Calculated properties

formula  space group  theory  remark  result
FeIr3  Cmmm  r2SCAN  -  formation energy -0.11 eV atom⁻¹
ErHPo  P-6m2  r2SCAN  4f levels left out  computed minimum direct band gap 1.92 eV; computed energy gap including spin-orbit interaction 1.36 eV; computed SOC-corrected minimum direct gap 1.36 eV
KCuTiSeS2  P21/m  r2SCAN  -  interband part of Im ε(ω) at a photon energy of 0.5 eV 0.81; interband part of Im ε(ω) at a photon energy of 0.75 eV 1.1; interband part of Im ε(ω) at a photon energy of 1 eV 2.6; interband part of Im ε(ω) at a photon energy of 1.25 eV 4.4; interband part of Im ε(ω) at a photon energy of 1.5 eV 6.1; interband part of Im ε(ω) at a photon energy of 2 eV 7.4
MnRuRhGa  F-43m  r2SCAN  -  Re(ε) at 633 nm 3.0; imaginary relative permittivity (2nk) at 633 nm 24
Rb3Ce3PaTe8  R-3m  r2SCAN+rVV10 shifted to the HSE06 gap  -  computed E_onset − Eg 0.06 eV; lowest photon energy with direct absorption coefficient α_dir ≥ 10 μm⁻¹ 3.71 eV; direct-transition absorption coefficient α(589 nm) 0.00 per μm; ideal PCE at 0.5 μm absorber thickness (direct transitions only) 11.7 %
Lu3SnC  Pm-3m  r2SCAN  -  G-modulus 77.5 GPa; Young modulus 184 GPa; Poisson ratio 0.18; calculated density 10.3 g/cm3; K 96.9 GPa; elastic anisotropy (universal index) 0.05
Y3ZrIr8  R3m  r2SCAN  -  average Bader volume per Y atom 13.8 Å3; average Bader volume per Zr atom 14.0 Å3; average Bader volume per Ir atom 19.4 Å3
CrFeB2  Pmc21  r2SCAN  -  interband part of Im ε(ω) at a photon energy of 3 eV 14; interband part of Im ε(ω) at a photon energy of 5 eV 12
C18H17BrO2S  P-1  r2SCAN+rVV10  -  mean atomic volume 9.8 A^3/atom
In2SiSeS2  P-1  r2SCAN+rVV10  -  average Bader volume per In atom 28.3 Å3; average Bader volume per Si atom 6.4 Å3; average Bader volume per Se atom 34.2 Å3; average Bader volume per S atom 28.9 Å3
In3GaSn3  P-1  r2SCAN  -  mean atomic volume 25.9 A^3/atom
Mg6CoO8  Fm-3m  r2SCAN+U  -  11 component of the elastic stiffness tensor in Voigt notation 288 GPa; 12 component of the elastic stiffness tensor in Voigt notation 86.6 GPa; 44 component of the elastic stiffness tensor in Voigt notation 123 GPa